| crystal | case | method | remark | result |
|---|---|---|---|---|
| a-In–Ga–Zn–O with cation ratio In:Ga:Zn = 1:4:1 | Ga atom (with a share of the trapped electrons; neighbours O at 1.94, 1.94, 1.95 and 2.22 Å; nearest metal Ga at 2.42 Å; 1.72 Å from the defect) at an O vacancy (charge 0; the missing O was bonded to 3 Ga; nearest metals Ga at 1.2 Å, Ga at 1.7 Å, Ga at 3.0 Å, Zn at 3.1 Å and Ga at 3.5 Å) | HSE06 on r²SCAN geometries | such values missed their lab check; a learned potential made the glass | ⁷¹Ga C_Q -19.6 MHz; quadrupole asymmetry parameter η 0.29 |
| a-InGaO (In:Ga = 1:2) | Ga atom (bonded to 4 O; 3.56 Å from the defect) at interstitial H (charge -1; as a hydroxyl; nearest metals Ga at 2.4 Å, Ga at 2.5 Å, Ga at 2.7 Å, Ga at 2.8 Å and In at 3.2 Å) | DFT (r2SCAN) | such values missed their lab check; a learned potential made the glass; it may ionize in a larger cell; metals trap two of the electrons, and in HSE06 such forms are almost never as stable as charge +1 | ⁷¹Ga C_Q -27.6 MHz; quadrupole asymmetry parameter η 0.87 |
| amorphous Ga-Zn oxide (Ga:Zn = 1:1) | Ga atom (neighbours O at 1.86, 1.89, 2.02 and 2.21 Å; H at 1.59 Å; nearest metal Ga at 2.84 Å; 1.59 Å from the defect) at an O vacancy holding two H (charge 0; as two H on metals; the missing O was bonded to 2 Ga and 1 Zn; nearest metals Ga at 1.8 Å, Ga at 2.1 Å, Zn at 2.1 Å, Ga at 3.5 Å and Zn at 3.7 Å) | LAK on r²SCAN geometries | such values missed their lab check; a learned potential made the glass; the sign means little, as η is near 1 | ⁷¹Ga C_Q 24.3 MHz; quadrupole asymmetry parameter η 0.90 |
| am-Ga2O3 | Ga atom (bonded to 5 O at 1.90 to 2.00 Å), melt-quench model no. 7, without defects | LAK on r²SCAN geometries | such values missed their lab check; a learned potential made the glass | ⁷¹Ga C_Q 17.9 MHz |
| a-In–Ga–Zn–O with cation ratio In:Ga:Zn = 2:1:2 | Ga atom (bonded to 4 O at 1.84 to 1.93 Å), melt-quench model no. 5, without defects | r²SCAN with semicore states | such values missed their lab check; a learned potential made the glass | ⁷¹Ga C_Q 19.6 MHz |
| a-In–Ga–Zn–O with cation ratio In:Ga:Zn = 1:3:2 | Ga atom (bonded to 4 O; 3.27 Å from the defect) at an O vacancy with one H 2.2 Å away (charge -1; as H on metal; the missing O was bonded to 3 Ga; the metals nearest to the vacant site are Ga at 1.6 Å, Ga at 1.6 Å, Ga at 2.5 Å, Ga at 3.2 Å and Ga at 3.3 Å) | DFT (r2SCAN) | such values missed their lab check; a learned potential made the glass; metals trap two of the electrons, and in HSE06 such forms are almost never as stable as charge +1 | ⁷¹Ga C_Q 22.3 MHz; quadrupole asymmetry parameter η 0.83 |
| a-InGaO (In:Ga = 2:1) | Ga atom (bonded to 5 O at 1.86 to 2.01 Å), melt-quench model no. 8, without defects | LAK on r²SCAN geometries | such values missed their lab check; a learned potential made the glass | ⁷¹Ga C_Q -9.5 MHz |
| a-GaZnO (Ga:Zn = 5:1) | Ga atom (bonded to 5 O; 3.20 Å from the defect) at an O vacancy (charge +2; the missing O was bonded to 3 Ga; nearest metals Ga at 1.8 Å, Ga at 2.0 Å, Ga at 2.4 Å, Ga at 3.2 Å and Ga at 3.2 Å) | LAK on r²SCAN geometries | such values missed their lab check; a learned potential made the glass | ⁷¹Ga C_Q -18.6 MHz |
| a-GaZnO (Ga:Zn = 1:2) | Ga atom (bonded to 4 O; 3.78 Å from the defect) at an O vacancy holding one H (charge +1; as H on metal; the missing O was bonded to 3 Ga; nearest metals Ga at 1.8 Å, Ga at 1.9 Å, Ga at 2.5 Å, Zn at 3.4 Å and Zn at 3.6 Å) | LAK on r²SCAN geometries | such values missed their lab check; a learned potential made the glass; includes a lasting rearrangement of the glass | ⁷¹Ga C_Q 23.4 MHz |
| amorphous InGaZnO4 (cooled at 3 K/ps) | Ga atom (bonded to 4 O; 3.31 Å from the defect) at an O vacancy (charge +2; the missing O was bonded to 2 In and 1 Ga; nearest metals In at 2.0 Å, Ga at 2.1 Å, Ga at 2.5 Å, In at 2.7 Å and Ga at 3.3 Å) | DFT (r2SCAN) | such values missed their lab check; a learned potential made the glass | ⁷¹Ga C_Q 12.0 MHz; quadrupole asymmetry parameter η 0.77 |
| a-GaZnO (Ga:Zn = 2:1) | Ga atom (bonded to 4 O at 1.81 to 1.87 Å) (the highest in coupling of 3 such), melt-quench model no. 5, without defects | r²SCAN with semicore states | such values missed their lab check; a learned potential made the glass | ⁷¹Ga C_Q 17.8 MHz |
| a-In–Ga–Zn–O with cation ratio In:Ga:Zn = 2:3:1 | Ga atom (bonded to 4 O; 3.08 Å from the defect) at an O vacancy holding one H (charge -1; as H on metal; the missing O was bonded to 1 In, 2 Ga and 1 Zn; nearest metals In at 1.6 Å, Ga at 2.0 Å, Ga at 2.1 Å, Zn at 2.7 Å and Ga at 3.5 Å) | LAK on r²SCAN geometries | such values missed their lab check; a learned potential made the glass; it may ionize in a larger cell; metals trap two of the electrons, and in HSE06 such forms are almost never as stable as charge +1 | ⁷¹Ga C_Q -13.6 MHz |
| a-InGaO (In:Ga = 1:5) | Ga atom (bonded to 5 O; to 4 O without the defect; 2.87 Å from the defect) at interstitial H (charge +1; as a hydroxyl; nearest metals Ga at 2.3 Å, Ga at 2.5 Å, Ga at 2.6 Å, Ga at 2.7 Å and Ga at 2.9 Å) | DFT (r2SCAN) | such values missed their lab check; a learned potential made the glass | ⁷¹Ga C_Q -17.3 MHz; quadrupole asymmetry parameter η 0.56 |
| a-In–Ga–Zn–O with cation ratio In:Ga:Zn = 3:2:1 | Ga atom (neighbours O at 1.82, 1.87 and 1.90 Å; H at 1.65 Å; nearest metal In at 3.23 Å; 1.65 Å from the defect) at an O vacancy holding two H (charge +2; as one H on metal and a hydroxyl; the missing O was bonded to 2 In, 1 Ga and 1 Zn; nearest metals Zn at 1.8 Å, Ga at 1.9 Å, In at 2.8 Å, In at 2.8 Å and In at 3.2 Å) | DFT (r2SCAN) | such values missed their lab check; a learned potential made the glass | ⁷¹Ga C_Q -16.5 MHz; quadrupole asymmetry parameter η 0.26 |
| a-InGaO (In:Ga = 1:1) | Ga atom (bonded to 4 O; 3.39 Å from the defect) at an O vacancy (charge +2; the missing O was bonded to 3 In and 1 Ga; nearest metals In at 2.1 Å, Ga at 2.2 Å, In at 2.3 Å, In at 2.6 Å and Ga at 3.4 Å) | DFT (r2SCAN) | such values missed their lab check; a learned potential made the glass; the sign means little, as η is near 1 | ⁷¹Ga C_Q 20.4 MHz; quadrupole asymmetry parameter η 0.92 |
| a-In–Ga–Zn–O with cation ratio In:Ga:Zn = 1:1:4 | Ga atom (bonded to 4 O; 2.44 Å from the defect) at interstitial H (charge +1; as a hydroxyl; nearest metals Zn at 2.3 Å, Ga at 2.4 Å, Zn at 2.5 Å, Ga at 2.6 Å and Zn at 3.1 Å) | HSE06 on r²SCAN geometries | such values missed their lab check; a learned potential made the glass; includes a lasting rearrangement of the glass | ⁷¹Ga C_Q -14.3 MHz |
| a-InGaO (In:Ga = 3:1) | Ga atom (bonded to 4 O at 1.81 to 1.91 Å), melt-quench model no. 6, without defects | LAK on r²SCAN geometries | such values missed their lab check; a learned potential made the glass | ⁷¹Ga C_Q -24.5 MHz |
| a-In–Ga–Zn–O with cation ratio In:Ga:Zn = 1:2:1 | Ga atom (bonded to 5 O at 1.86 to 1.96 Å), melt-quench model no. 5, without defects | LAK on r²SCAN geometries | such values missed their lab check; a learned potential made the glass | ⁷¹Ga C_Q 7.9 MHz |
| amorphous In-Ga-Zn oxide (In:Ga:Zn = 3:1:1) | Ga atom (bonded to 4 O; 2.91 Å from the defect) at interstitial H (charge +1; as a hydroxyl; nearest metals In at 2.6 Å, Ga at 2.7 Å, In at 2.7 Å, In at 2.8 Å and In at 2.8 Å) | DFT (r2SCAN) | such values missed their lab check; a learned potential made the glass; the sign means little, as η is near 1 | ⁷¹Ga C_Q 14.5 MHz; quadrupole asymmetry parameter η 0.98 |
| amorphous In-Ga-Zn oxide (In:Ga:Zn = 1:3:6) | Ga atom (bonded to 4 O at 1.82 to 1.92 Å), defect-free, quenched sample 7 | r²SCAN with semicore states | such values missed their lab check; a learned potential made the glass | ⁷¹Ga C_Q 18.2 MHz |